At the RPBE//r²SCAN+rVV10 level, the etch step (*O)3Sn(OH) + HF(g) + H2O(g) → (*O)3SnF + H2O(g) + H2O(g) (HF replacing OH, with H2O as the proton's relay; Sn in place of the reacting Si atom) on α-cristobalite SiO2(101) with 4.9 single silanols per nm² (1.63 nm² cell) (remark: not checked against measurements; a lower adsorbed state, with the proton already passed, may exist) shows a coadsorption energy E_coads of both reactant molecules (negative = bound) of -0.82 eV.

According to ωB97M-V//r²SCAN+rVV10, the etch step (*N)3SiF + HF(g) + H2O(g) → (*N)2SiF2 + *NH + H2O(g) (HF breaking the Si-N back bond, with H2O as the proton's relay) on amorphous Si3N4 with 4.3 NH2 and 4.3 NH per nm² (at a site where one Si atom starts bonded to F at 1.59, N at 1.73, N at 1.76, N at 1.78 Å, 1.16 nm² cell) (remark: not checked against measurements; one patch of a glass that a learned potential made; one site of one small amorphous model; the surface is metastable, as it has a lower form) has a coadsorption energy of the two molecules before reaction (negative = bound) of -1.37 eV and a reaction energy ΔE = E(separated products) − E(separated reactants), best site found of -2.03 eV.

According to HSE06-D3(BJ)//r²SCAN+rVV10 with a ωB97M-V cluster correction, the etch step (*Si)(*SiH)2SiF + HF(g) + NH3(g) → (*Si)(*SiH)SiF2 + *SiH2 + NH3(g) (HF breaking the Si-Si chain bond, with NH3 as the proton's relay) on Si(110), with one H on each top Si atom (1.25 nm² cell) (remark: not checked against measurements) has a coadsorption energy E_coads of both reactant molecules (negative = bound) of -0.89 eV, an E(separated products) − E(separated reactants) of -0.44 eV, a final-state energy relative to the separated reactants (products still adsorbed) of -0.67 eV and a desorption energy E_des of the volatile product of 0.24 eV.

At the HSE06-D3(BJ)//r²SCAN+rVV10 with a ωB97M-V cluster correction level, the etch step (*Ge)2(*GeH)GeF + HF(g) + NH3(g) → (*Ge)(*GeH)GeF2 + *GeH + NH3(g) (HF breaking the Ge-Ge back bond, with NH3 as the proton's relay) on Ge(100)-(2×1), with one H on each dimer atom (1.28 nm² cell) (remark: not checked against measurements) shows a coadsorption energy E_coads of both reactant molecules (negative = bound) of -1.08 eV, an E(separated products) − E(separated reactants) of 0.08 eV, a final-state energy relative to the separated reactants (products still adsorbed) of -0.27 eV and a desorption energy E_des of the volatile product of 0.35 eV.

At the HSE06-D3(BJ)//r²SCAN+rVV10 with a ωB97M-V cluster correction level, the etch step (*Ge)(*GeH)(*Si)SiF + HF(g) + H2O(g) → (*GeH)(*Si)SiF2 + *GeH + H2O(g) (HF breaking the Si-Ge back bond, with H2O as the proton's relay) on (2×1) Si₀.₅Ge₀.₅(100) with one hydrogen atom chemisorbed on each atom of the surface dimers (at the Si that starts bonded to F at 1.61, Si at 2.36, Ge at 2.39 and Ge at 2.46 Å, whose 2.39 Å bond breaks, 1.22 nm² cell) (remark: not checked against measurements; one random arrangement of the alloy) shows a coadsorption energy E_coads of both reactant molecules (negative = bound) of -0.80 eV, an E(separated products) − E(separated reactants) of -0.67 eV, a final-state energy relative to the separated reactants (products still adsorbed) of -1.01 eV and a desorption energy E_des of the volatile product of 0.34 eV.